r2SCAN+D4 predicts that the (110) surface of beta-SrSi2 (I41/amd) (14.0 Å film) (remark: doubtful: it includes the strain energy of another functional's geometry) has a surface energy σ of 0.81 J m-2.
DFT (r2SCAN) predicts that a sheet of WMoO6 (Pm) (2 layers) has a computed smallest valence-to-conduction band gap at the same k-point of 2.006 eV.
When undoped AgInTe2 (chalcopyrite, I-42d) is measured, the band gap is 0.97 eV (300 K). PBE0 predicts that neutral antisite Te on the In sublattice (Te_In) in silver indium telluride (AgInTe2) (#122) (32-atom simulation cell) (remark: doubtful: the step to a band edge, which was taken from another method's bands, may not hold here) has a computed largest energy gap near the Fermi level of 1.255 eV and a computed HOMO-LUMO gap of 1.255 eV.
DFT-LDA predicts that the (11-20) face of Co-Cu compound CoCu (#187) (4.9-Å-thick slab) has an electronic density of states near the Fermi level (within about 0.2 eV) of 1.175 states/eV per atom, a spin polarisation of the electronic states near the Fermi level of -66.78 % and a maximum local spin moment of 1.724 Bohr magnetons.